Q: What does rev-vdW-DF2 give for CNH2 on Al-terminated θ-CuAl2(001)?
A: The minimum bond length from adsorbed-species carbon to surface aluminum is 1.94 Å, the minimum bond length from adsorbed-species nitrogen to surface aluminum is 2.03 Å, the C-N bond length of the adsorbed species is 1.49 Å and the N-H bond length of the adsorbed species is 1.02 Å.

Q: What does rev-vdW-DF2 give for adsorbed Al(C2H5)3Cl on Al-terminated Al3Ti(110)?
A: The minimum bond length from adsorbed-species carbon to surface aluminum is 2.55 Å, the minimum bond length from adsorbed-species chlorine to surface aluminum is 2.36 Å, the maximum Al-C bond length within the adsorbate is 2.03 Å, the longest C–C bond in the adsorbed species is 1.54 Å and the Al-Cl bond length of the adsorbed species is 2.40 Å.

Q: What does rev-vdW-DF2 give for CH3CH2CH2C adsorbed on the Al/Sc termination of Al3Sc(111)?
A: The minimum bond length from adsorbed-species carbon to surface aluminum is 1.96 Å, the minimum bond length from adsorbed-species carbon to surface scandium is 2.19 Å, the minimum bond length from adsorbed-species hydrogen to surface scandium is 2.14 Å, the longest C–C bond in the adsorbed species is 1.54 Å and the C-H bond length of the adsorbed species is 1.16 Å.

Task: estimate the rev-vdW-DF2 result for CpH adsorbed on Al-terminated RuAl(100).
Answer: minimum bond length from adsorbed-species carbon to surface aluminum 2.11 Å and longest C–C bond in the adsorbed species 1.55 Å

Task: estimate the rev-vdW-DF2 result for CF2 adsorbed on bare Al(111) (coverage 0.91 per nm², intact) (remark: at best metastable, as a reacted form is lower in r2SCAN+rVV10).
Answer: min. d(C–Al), adsorbate C to surface Al 2.09 Å

Task: estimate the rev-vdW-DF2 result for HCN on Al/Ni-terminated NiAl(110) in the presence of preadsorbed Al(CH3) (7.5 × 10¹⁴ cm⁻²) (0.94 nm² cell) (remark: an adsorbed state may be short-lived).
Answer: minimum bond length from adsorbed-species carbon to surface aluminum 2.07 Å, minimum bond length from adsorbed-species carbon to surface nickel 2.10 Å, minimum bond length from adsorbed-species nitrogen to surface aluminum 1.86 Å, minimum bond length from adsorbed-species nitrogen to surface nickel 2.11 Å, C-H bond length of the adsorbed species 1.11 Å and C-N bond length of the adsorbed species 1.34 Å

Task: estimate the rev-vdW-DF2 result for CH3C(C)CH3 on the γ-TiAl(110) surface terminated by Al.
Answer: minimum bond length from adsorbed-species carbon to surface aluminum 2.08 Å, minimum bond length from adsorbed-species carbon to surface titanium 2.14 Å and longest C–C bond in the adsorbed species 1.52 Å

Q: What does rev-vdW-DF2 give for adsorbed CCHCHCHC on Al-terminated Al3Ta(110)?
A: The minimum bond length from adsorbed-species carbon to surface aluminum is 1.96 Å, the minimum bond length from adsorbed-species carbon to surface tantalum is 2.24 Å, the longest C–C bond in the adsorbed species is 1.41 Å and the maximum C-H bond length within the adsorbate is 1.10 Å.